Simulation summary

At the r2SCAN level, Ru2MnGe (space group Fm-3m) shows a Re ε_r at 633 nm wavelength of 13 and a dielectric loss factor ε″ at 633 nm wavelength of 25.
At the HSE06 level, Ba3AsI2 (space group C2/m) shows a calculated band gap of 0.0 eV.
According to r2SCAN, Ni6IrZn5 (space group Immm) has a reflectance at a wavelength of 450 nm of 53 %, a reflectance at a wavelength of 550 nm of 64 %, a reflectance at a wavelength of 633 nm of 68 % and a reflectance at a wavelength of 650 nm of 68 %.
At the r2SCAN level, Pd5Te7 (space group C2/m) shows a CIE L* of 86, a color coordinate a* of 0.00, a yellowness (b*) of 4 and a CIELAB chroma of 4.
According to r2SCAN+U+rVV10, CoMoPoO6 (space group P21212) has an absolute value of the nuclear quadrupole coupling constant of molybdenum of 6.00 MHz, a highest pure quadrupole resonance frequency of molybdenum of 1.79 MHz, an electric field gradient (EFG) V_zz at polonium nuclei of 75.4 ×10²¹ V/m² and an EFG asymmetry parameter η at the Po site of 0.97.
At the r2SCAN level, TiCo2Pd (space group P4/mmm) shows a V/N of 13 A^3/atom.
At the r2SCAN level, CaCuSn2 (space group P21/m) shows a mean Bader charge on calcium atoms of 1.42 e, a mean Bader charge on copper atoms of -0.47 e and a mean Bader charge on tin atoms of -0.48 e.
According to r2SCAN+SOC, C13H13BrO4S (space group P-1) has a VB spin splitting of 0.00 meV, a k-linear spin-splitting coefficient of the valence band of 0.00 eV Å, a conduction-electron spin splitting of 0.00 meV and a spin-splitting coefficient α for conduction electrons of 0.00 eV Å.